compound; system; method; remark; mean absolute ¹⁷O quadrupolar coupling constant C_Q over all sites [MHz]; magnitude of the ¹⁷O quadrupole coupling constant C_Q averaged over the 8 atoms with 3 metal nearest neighbors [MHz]; magnitude of the ¹⁷O quadrupole coupling constant C_Q averaged over the 69 atoms with 4 metal nearest neighbors [MHz]
amorphous In-Zn oxide (In:Zn = 1:5); 78 O atoms, defect-free, quenched sample 6; HSE06 on r2SCAN geometries; "such values missed their lab check; a learned potential made the glass"; 2.65; 3.69; 2.55